With r²SCAN+rVV10, we obtain for a free-standing ZrO2 slab (parent phase: non-polar orthorhombic Pbcn, orientation: (010), cation layers: 5) (indexed on a 5.0 × 5.6 × 5.2 Å cell, bare) (remark: not checked against measurements) an energy of the uncleaved crystal above the bulk monoclinic phase (space group P21/c) of 142.5 meV per cation.
With LDA on r²SCAN+rVV10 geometries, we obtain for a free-standing (011) film of 8 cation layers cut from polar orthorhombic (Pca21) Hf0.5Zr0.5O2 (polar axis c, Hf and Zr in alternate planes, with 1 × (O²⁻ added on the positive face and O²⁻ taken off on the negative face) per 37 Å² cell) (remark: not checked against measurements) an energy of the uncleaved crystal above the bulk monoclinic phase (space group P21/c) of 43.3 meV per cation.